| crystal | case | functional | remark | ε(+2/+1) − E_VBM, a-ZrO2 [eV] |
|---|---|---|---|---|
| vacant O site near the boundary between non-crystalline ZrO2 and non-crystalline Al2O3 | 1.9 Å into the amorphous Al2O3 from interface 1 | HSE06 | one site in one model; one charge is only metastable; the glass itself may hold the carrier; includes a wider rearrangement of the stack; a lower structure may be missing; this method missed its lab check | 6.02 |